Computed values

r2SCAN+rVV10 predicts that Mo(110) on SrHfO3(001) (orthorhombic perovskite structure) has an interfacial separation of 1.45 Å.